Simulation summary

Compound	Space group	Method	Remark	Result	observed
InGaS3	R3c	GGA-PBEsol	-	isotropic shear modulus μ (Hill approximation) 27.17 GPa; polycrystalline Young's modulus (Hill) 73.81 GPa; single-crystal elastic constant C11 141.2 GPa; single-crystal elastic constant C12 80.80 GPa; single-crystal elastic constant C13 53.87 GPa; single-crystal elastic constant C33 128.1 GPa	-
ordered HgS0.5Se0.25Te0.25	Cm	Stillinger-Weber (force field)	-	isotropic shear modulus μ (Hill approximation) 19.04 GPa; polycrystalline Young's modulus (Hill) 51.28 GPa; polycrystalline Poisson's ratio ν (Hill average) 0.347; polycrystalline longitudinal sound velocity 3.182 km s⁻¹; v_t (polycrystal) 1.540 km s⁻¹; Debye temperature from elastic constants 170.2 K	-
ordered Zn0.4Cd0.6S0.2Se0.4Te0.4	Cm	PET-OMat-S (machine-learned potential)	-	isotropic shear modulus μ (Hill approximation) 18.03 GPa; polycrystalline Young's modulus (Hill) 47.67 GPa; highest Γ-point phonon frequency of the simulation cell 268.5 cm^-1; mixing enthalpy with respect to Cm Zn5SSe2Te2 and Cm Cd5SSe2Te2 12.66 meV atom⁻¹; polycrystalline Poisson's ratio ν (Hill average) 0.322; polycrystalline longitudinal sound velocity 3.605 km s⁻¹	-
ordered AlP0.5As0.5	Pmn2_1	GFN1-xTB (tight binding)	-	isotropic shear modulus μ (Hill approximation) 33.38 GPa; polycrystalline Young's modulus (Hill) 86.18 GPa; polycrystalline Poisson's ratio ν (Hill average) 0.291; empirically estimated Vickers hardness 5.040 GPa; polycrystalline longitudinal sound velocity 6.050 km s⁻¹; v_t (polycrystal) 3.285 km s⁻¹	-
ScInGaAlS6	R3	MACE-MPA-0 (machine-learned potential)	-	isotropic shear modulus μ (Hill approximation) 27.86 GPa; polycrystalline Young's modulus (Hill) 75.26 GPa; single-crystal elastic constant C11 131.1 GPa; single-crystal elastic constant C12 72.12 GPa; single-crystal elastic constant C13 54.11 GPa; single-crystal elastic constant C33 134.0 GPa	-
Al3PAsSb	P3m1	DFT-LDA	-	isotropic shear modulus μ (Hill approximation) 38.47 GPa; polycrystalline Young's modulus (Hill) 97.69 GPa; single-crystal elastic constant C11 128.6 GPa; single-crystal elastic constant C12 44.15 GPa	-
Cd2Zn2Sn3GeO12	R3	MACE-MPA-0 (machine-learned potential)	-	isotropic shear modulus μ (Hill approximation) 24.48 GPa; polycrystalline Young's modulus (Hill) 68.55 GPa; single-crystal elastic constant C11 238.4 GPa; single-crystal elastic constant C12 117.5 GPa; single-crystal elastic constant C13 56.57 GPa; single-crystal elastic constant C33 147.0 GPa	-
CuAu-ordered Ga2SbAs	P-4m2	DFT-LDA	-	isotropic shear modulus μ (Hill approximation) 37.44 GPa; polycrystalline Young's modulus (Hill) 93.88 GPa; mixing enthalpy with respect to F-43m GaSb and F-43m GaAs 32.07 meV atom⁻¹; polycrystalline Poisson's ratio ν (Hill average) 0.254; polycrystalline longitudinal sound velocity 4.500 km s⁻¹; v_t (polycrystal) 2.584 km s⁻¹	-
Ta2WN3	R32	MACE-MPA-0 (machine-learned potential)	-	isotropic shear modulus μ (Hill approximation) 130.4 GPa; polycrystalline Young's modulus (Hill) 350.2 GPa; highest Γ-point phonon frequency of the simulation cell 448.4 cm^-1; mixing enthalpy with respect to P-6m2 WN and P-6m2 TaN 17.82 meV atom⁻¹	-
Sc2O3	R-3c	rigid-ion Morse (force field)	-	isotropic shear modulus μ (Hill approximation) 99.21 GPa; polycrystalline Young's modulus (Hill) 256.8 GPa; single-crystal elastic constant C11 339.5 GPa; single-crystal elastic constant C12 149.8 GPa; single-crystal elastic constant C13 146.9 GPa; single-crystal elastic constant C33 306.1 GPa	Sc2O3 (cubic, Ia-3): shear modulus 90 GPa (293 K), Young's modulus 200 GPa
BaSrMgWO6	F-43m	PET-MAD-S 1.6 (machine-learned potential)	-	isotropic shear modulus μ (Hill approximation) 87.68 GPa; polycrystalline Young's modulus (Hill) 216.0 GPa	-
zincblende Si0.5Ge0.5	-	GGA-PBEsol	-	isotropic shear modulus μ (Hill approximation) 56.29 GPa; polycrystalline Young's modulus (Hill) 137.3 GPa; polycrystalline Poisson's ratio ν (Hill average) 0.220; polycrystalline longitudinal sound velocity 6.339 km s⁻¹; v_t (polycrystal) 3.800 km s⁻¹; Debye temperature from elastic constants 450.5 K	-
ordered Ba0.5Sr0.5HfO3	I-42m	GGA-PBEsol	-	isotropic shear modulus μ (Hill approximation) 101.1 GPa; polycrystalline Young's modulus (Hill) 251.3 GPa; single-crystal elastic constant C11 272.7 GPa; single-crystal elastic constant C12 91.63 GPa; single-crystal elastic constant C13 97.18 GPa	-
CoAu3	Pm-3m	EAM (force field)	not the ground state	isotropic shear modulus μ (Hill approximation) 42.45 GPa; polycrystalline Young's modulus (Hill) 118.1 GPa; mixing energy relative to Au and Co in the Fm-3m structure -19.95 meV atom⁻¹; polycrystalline Poisson's ratio ν (Hill average) 0.391; polycrystalline longitudinal sound velocity 3.685 km s⁻¹; v_t (polycrystal) 1.562 km s⁻¹	-
K4CdP2	R-3m	GGA-PBEsol	-	isotropic shear modulus μ (Hill approximation) 8.73 GPa; polycrystalline Young's modulus (Hill) 22.46 GPa; single-crystal elastic constant C11 31.28 GPa; single-crystal elastic constant C12 10.47 GPa; single-crystal elastic constant C13 8.24 GPa; single-crystal elastic constant C33 42.63 GPa	-
ordered Al0.5In0.5ScO3	R3	SevenNet-l3i5 (machine-learned potential)	-	isotropic shear modulus μ (Hill approximation) 80.16 GPa; polycrystalline Young's modulus (Hill) 208.1 GPa; highest Γ-point phonon frequency of the simulation cell 643.4 cm^-1; mixing enthalpy with respect to R32 InScO3 and R32 AlScO3 -3.496 meV atom⁻¹; polycrystalline Poisson's ratio ν (Hill average) 0.298; polycrystalline longitudinal sound velocity 7.618 km s⁻¹	-
In3P2Sb	I-4m2	r2SCAN meta-GGA	-	isotropic shear modulus μ (Hill approximation) 28.94 GPa; polycrystalline Young's modulus (Hill) 74.50 GPa; single-crystal elastic constant C11 104.6 GPa; single-crystal elastic constant C12 25.52 GPa; single-crystal elastic constant C13 45.33 GPa; single-crystal elastic constant C33 83.41 GPa	-
GeS	R3m	rev-vdW-DF2	-	isotropic shear modulus μ (Hill approximation) 28.56 GPa; polycrystalline Young's modulus (Hill) 70.37 GPa; single-crystal elastic constant C11 106.3 GPa; single-crystal elastic constant C12 30.40 GPa; single-crystal elastic constant C13 28.48 GPa; single-crystal elastic constant C33 43.89 GPa	-
ordered GaAs0.75P0.25	P-43m	MACE-MPA-0 (machine-learned potential)	-	isotropic shear modulus μ (Hill approximation) 38.43 GPa; polycrystalline Young's modulus (Hill) 97.70 GPa; mixing enthalpy with respect to F-43m GaAs and F-43m GaP 2.561 meV atom⁻¹; polycrystalline Poisson's ratio ν (Hill average) 0.271; empirically estimated Vickers hardness 5.804 GPa; polycrystalline longitudinal sound velocity 5.024 km s⁻¹	-
ordered Hf0.5Ti0.5Si0.5Ge0.5	Pm	PET-MAD-S 1.6 (machine-learned potential)	-	isotropic shear modulus μ (Hill approximation) 80.35 GPa; polycrystalline Young's modulus (Hill) 199.8 GPa; polycrystalline Poisson's ratio ν (Hill average) 0.243	-
ordered Na2Se0.25S0.75	Pm-3m	GGA-PBEsol	-	isotropic shear modulus μ (Hill approximation) 17.69 GPa; polycrystalline Young's modulus (Hill) 44.08 GPa; highest Γ-point phonon frequency of the simulation cell 249.4 cm^-1; mixing enthalpy with respect to Fm-3m Na2S and Fm-3m Na2Se 3.25 meV atom⁻¹; polycrystalline Poisson's ratio ν (Hill average) 0.246; polycrystalline longitudinal sound velocity 4.984 km s⁻¹	-
Y2PBr3	P4/mmm	MACE-MPA-0 (machine-learned potential)	-	isotropic shear modulus μ (Hill approximation) 25.46 GPa; polycrystalline Young's modulus (Hill) 65.32 GPa; single-crystal elastic constant C11 117.6 GPa; single-crystal elastic constant C12 26.79 GPa; single-crystal elastic constant C13 3.12 GPa; single-crystal elastic constant C33 149.7 GPa	-
Al4BAs4Sb	Cm	GGA-PBEsol	-	isotropic shear modulus μ (Hill approximation) 41.75 GPa; polycrystalline Young's modulus (Hill) 105.5 GPa; polycrystalline Poisson's ratio ν (Hill average) 0.263; empirically estimated Vickers hardness 6.305 GPa	-
Fe2CoPt2Ni3	C2/m	MACE-MPA-0 (machine-learned potential)	-	isotropic shear modulus μ (Hill approximation) 99.00 GPa; polycrystalline Young's modulus (Hill) 256.7 GPa	-